Simulation summary

| Crystal | Space group | Method | Result |
|---|---|---|---|
| Cs₃UNp₂Se₆ | C2/m | r2SCAN+rVV10 | energy above the hull (EAH) 0.0 meV/atom; cohesive energy Ec 4.61 eV/atom; D_calc 6.44 g/cm^3; ΔHf (incl. SOC) -1.702 eV/atom |
| C₁₃H₁₆ClNOS | P-1 | r2SCAN+rVV10 | formation energy from the elements -0.2 eV/atom |
| Ca₄SnS₅ | I4/mmm | r2SCAN | Ca–S nearest-neighbor distance 2.84 angstrom; Sn–S nearest-neighbor distance 2.86 angstrom |
| Na₂CeCl₆ | R-3 | r2SCAN+rVV10 shifted to the HSE06 gap | refractive index n (λ → ∞) 1.77; electronic contribution to the dielectric constant 3.13; refractive index at a wavelength of 589 nm 1.84; optical anisotropy Δn in the long-wavelength limit 0.044; optical anisotropy Δn (589 nm) 0.052; Abbe number Vd 14 |
| Hf₃Ga₄ | Cmcm | r2SCAN | worst-axis ρ0λ 19.6 ×10⁻¹⁶ Ω m² |
| AgP₃O₈ | C2/m | r2SCAN shifted to the HSE06 gap | refractive index n (λ → ∞) 1.67; electronic contribution to the dielectric constant 2.77; refractive index at a wavelength of 589 nm 1.68; optical anisotropy Δn in the long-wavelength limit 0.042; optical anisotropy Δn (589 nm) 0.044; Abbe number Vd 72 |
| K₅H₃F₂ | C2/m | r2SCAN+SOC | r²SCAN energy gap with spin-orbit interaction 4.34 eV |
| Ba₃CaTc₂O₉ | P-3m1 | r2SCAN | formation energy from the elements -2.6 eV/atom |